{"compound": "InAlBi₂ intermetallic", "space_group": "I-42d, no. 122", "system": "(110) surface, film thickness 9.3 Å", "method": "DFT (r2SCAN)", "E_vac − E_CBM [eV]": 3.7}
{"compound": "Cd₂P₃I(010)", "space_group": "C2/c, no. 15", "system": "film thickness 9.3 Å", "method": "DFT (PBEsol)", "E_vac − E_CBM [eV]": 4.4}
{"compound": "titanium iridium germanide (TiIrGe)", "space_group": "Pnma, no. 62", "system": "(010) surface, film thickness 7.9 Å", "method": "DFT-LDA", "E_vac − E_CBM [eV]": 4.4}
{"compound": "Ga₆P₂As₃Sb(010)", "space_group": "Cm, no. 8", "system": "film thickness 12.0 Å", "method": "DFT (PBEsol)", "E_vac − E_CBM [eV]": 4.0}